First-principles data

According to SCAN+rVV10, Li2Ti7Nb6O30 (P3) (-4.5% uniaxial strain along [1-100]) (remark: doubtful) has a hole mass (harmonic mean over directions) of 2.627 m_e. According to rev-vdW-DF2, SbAs5S3Se6 (Cm) (-1.5% uniaxial strain along [100]) (remark: doubtful: the gap is so narrow that the bands may be inverted) has a hole mass (harmonic mean over directions) of 0.239 m_e. At the r2SCAN+D3(BJ) level, triclinic C$_3$H$_6$N$_8$ (P-1, #2) (at 1.5 GPa) (remark: doubtful) shows a hole mass (harmonic mean over directions) of 3.116 m_e. At the DFT-r2SCAN level, rhombohedral Cd$_3$HgS$_2$Se$_2$ (R3m, #160) shows a hole mass (harmonic mean over directions) of 0.201 m_e. At the DFT-PBEsol level, monoclinic Ga$_2$Al$_4$P$_5$As (Cm, #8) (+1% biaxial strain in the (001) plane) shows a hole mass (harmonic mean over directions) of 0.286 m_e, an energy relative to the unstrained cell of 1.886 meV/atom and a mean in-plane stress, positive in tension of 1.475 GPa. According to DFT (LDA), C10H8Cl2F2N2Pt (P-1) (at 1 GPa) (remark: doubtful) has a hole mass (harmonic mean over directions) of 6.957 m_e. According to rev-vdW-DF2, tetragonal F (I4/m, #87) (at 8 GPa) has a hole mass (harmonic mean over directions) of 3.483 m_e. According to DFT (LDA), SrPdCl6 (R-3) has a hole mass (harmonic mean over directions) of 2.141 m_e, a shear modulus (Hill average) of 10.90 GPa, a Young's modulus (Hill average) of 30.10 GPa, an elastic constant C11 of 62.28 GPa and an elastic constant C12 of 35.21 GPa. At the DFT-r2SCAN level, monoclinic Al$_2$TaNbO$_8$ (P2, #3) (remark: doubtful) shows a hole mass (harmonic mean over directions) of 1.561 m_e. At the DFT-PBEsol level, cubic Rb$_2$LiAlH$_6$ (Fm-3m, #225) shows a hole mass (harmonic mean over directions) of 0.602 m_e and a median energy of the optical transitions of 6.319 eV. According to LDA+U, MnC₁₈N₅H₁₆O₄ (P-1) (remark: doubtful) has a hole mass (harmonic mean over directions) of 2.073 m_e. At the DFT (LDA) level, orthorhombic Hf$_2$TiSiO$_8$ (Cmm2, #35) (-3% biaxial strain in the (001) plane, other dimensions held) shows a hole mass (harmonic mean over directions) of 2.039 m_e. At the r2SCAN+rVV10 level, monoclinic Sn$_2$H$_2$Cl$_4$ (P2$_1$/c, #14) (remark: doubtful) shows a hole mass (harmonic mean over directions) of 2.215 m_e. According to DFT-PBEsol, a sheet of ScGeBiTe4 (+1.5% biaxial strain in its plane) has a hole mass (harmonic mean over directions) of 0.516 m_e, an energy relative to the unstrained cell of 2.905 meV/atom and a mean in-plane stress, positive in tension of 1.481 N/m. According to DFT-PBEsol, triclinic CdPb$_5$S$_2$Se$_4$ (P1, #1) (remark: doubtful) has a hole mass (harmonic mean over directions) of 0.204 m_e. According to DFT-PBEsol, Cu2Ga2SiGeSe8 (C2) has a hole mass (harmonic mean over directions) of 0.290 m_e.